DFT results

## Ir2PtNiSi4 (Pm)
r2SCAN meta-GGA results
DOS near EF (about ±0.2 eV): 0.169 states/eV per atom

## AuAgSn8 (C222), +1.5% biaxial strain in (001), no Poisson relaxation
DFT (PBEsol) results
remark: doubtful
DOS near EF (about ±0.2 eV): 0.487 states/eV per atom
strain energy per atom: 4.655 meV atom⁻¹

## MnNiB2P2 (Pm)
r2SCAN meta-GGA results
DOS near EF (about ±0.2 eV): 0.226 states/eV per atom
electron spin polarization in an energy window around EF: -19.00 %
maximum spin magnetic moment on a single atom: 2.086 μB

## BaNi2AsSb (I4mm), uniaxial [001] strain of +4.5%, laterally clamped
DFT (PBEsol) results
DOS near EF (about ±0.2 eV): 0.727 states/eV per atom
strain energy per atom: 6.623 meV atom⁻¹
σ (uniaxial, tension positive): 2.328 GPa